{"compound": "(11-20) ZrNbC2 surface", "space_group": "R-3m", "system": "film 8.0 angstroms in thickness", "method": "PBEsol", "γ_surf [J/m^2]": 3.38}